According to RPA@PBEsol//r²SCAN+rVV10, the AlCl3/monoclinic ZrO2(-111) adsorption system, bare surface (coverage 0.75 per nm², intact) (remark: not checked against measurements; counts from the monomer, though the vapour can be largely dimers; at best metastable, as a reacted form is lower in r2SCAN+rVV10) has an adsorption energy (negative if bound) of -3.28 eV.
At the dielectric-dependent range-separated hybrid r²SCAN level, a vacancy on the S site of free-standing puckered single-layer GeS (remark: a charge is only barely stable) shows a most stable charge with Fermi level in mid gap of 0.00 e, a highest stable charge of 1 e and a lowest stable charge of -2 e.